DFT results

## gaseous SbH2(SiMe3), name: dihydrido(trimethylsilyl)antimony
ωB97M-V//ωB97X-D3(BJ) results
remark: not checked against measurements
vertical ionization energy: 8.48 eV
adiabatic ionization energy: 7.81 eV

## Ta(NMe2)5 adsorbed on hydroxylated monoclinic ZrO2(-111), with 4.5 bridging OH per nm², coverage 0.75 per nm², reacted: TaC10H31N5 (with H from the surface, on O)
HSE06-D3//r2SCAN+rVV10 results
remark: not checked against measurements; other products may be lower
reactive adsorption energy from the gas (negative if exothermic): -2.25 eV

## dissociative electron ionisation of an isolated MoO₂(OH)₂ molecule into MoO₂(OH)⁺, neutral OH and 2 outgoing electrons
B2GP-PLYP-D3(BJ)//ωB97X-D3(BJ) results
remark: not checked against measurements
thermochemical threshold energy at 0 K: 13.40 eV

## amorphous GaZnO_x (Ga/Zn = 1/5), O atom (bonded to 1 Ga and 2 Zn at 1.79 to 1.98 Å), defect-free, quenched sample 2
r2SCAN with semicore states results
remark: such values missed their lab check; a learned potential made the glass
quadrupole coupling C_Q of ¹⁷O: 4.15 MHz